Computed values

Within harmonic transition-state theory on RPBE//rev-vdW-DF2, the reaction MoI4* → MoI3* + I* on Mo(110) precovered with 10.7 H per nm² (1.12 nm² cell) (remark: the barrier may be too high, as the path starts above the reactants' lowest state; any barrier to entering the layer is left out; may be too fast, as any rise to the separated fragments isn't counted) is found to have a log10(reaction probability per collision from the gas) at 300 °C, site blocking by the layer ignored of 0.0. Within harmonic transition-state theory on r2SCAN+rVV10//rev-vdW-DF2, the reaction Zn(C2H5)2* → Zn(C2H5)* + C2H5* on Ir(111) precovered with 2.5 Me-amd per nm² (1.61 nm² cell, Me-amd: N,N'-dimethylacetamidinate) (remark: the same calculation in rev-vdW-DF2 missed its lab check on clean surfaces' barriers; the saddle is mainly another motion than the bond's breaking; may be too fast, as any rise to the separated fragments isn't counted) is found to have a log10(reaction probability per collision from the gas) at 300 °C, site blocking by the layer ignored of 0.0. Within harmonic transition-state theory on rev-vdW-DF2, the reaction N2H4* → 2 NH2* on Rh(111) precovered with 2.5 Me-amd per nm² (1.57 nm² cell, Me-amd: N,N'-dimethylacetamidinate) (remark: this method missed its lab check on clean surfaces' barriers; any barrier to entering the layer is left out) is found to have a log10(reaction probability per collision from the gas) at 300 °C, site blocking by the layer ignored of 0.0. Within harmonic transition-state theory on r2SCAN+rVV10//rev-vdW-DF2, the reaction Ru(dmpd)2* → Ru(dmpd)* + dmpd* on Ru(0001) precovered with 7.5 O per nm² (1.59 nm² cell, dmpd: 2,4-dimethylpentadienyl) (remark: the same calculation in rev-vdW-DF2 missed its lab check on clean surfaces' barriers; the barrier may be far too high, as the path may not begin at the reactant's lowest pose; any barrier to entering the layer is left out; DFT didn't follow the whole path; the saddle is mainly another motion than the bond's breaking; may be too fast, as any rise to the separated fragments isn't counted) is found to have a log10(reaction probability per collision from the gas) at 300 °C, site blocking by the layer ignored of 0.0. Within harmonic transition-state theory on optB88-vdW//rev-vdW-DF2, the elementary step MoF6* → MoF5* + F* on the Si termination of tetragonal MoSi2(112) at 19.4 nm⁻² Mo precoverage (cell cross-section 1.24 nm^2) (remark: the same calculation in rev-vdW-DF2 missed its lab check on clean surfaces' barriers; may be too fast, as any rise to the separated fragments isn't counted; further bonds break past the saddle) is found to have a log10 of the reactive uptake coefficient per gas-surface collision at T = 300 °C of 0.0.